Task: estimate the LAK on r2SCAN geometries result for an O atom (bonded to 3 Ga; 3.96 Å from the defect) at interstitial H (charge -1; as a hydroxyl; nearest metals Zn at 2.4 Å, Zn at 2.6 Å, In at 2.8 Å, Zn at 3.2 Å and In at 3.3 Å) in amorphous InGaZnO4 with a low mass density of 5.53 g cm⁻³ (remark: such values missed their lab check; a learned potential made the glass; metals trap two of the electrons, and in HSE06 such forms are almost never as stable as charge +1).
Answer: nuclear quadrupole coupling constant C_Q of ¹⁷O 4.96 MHz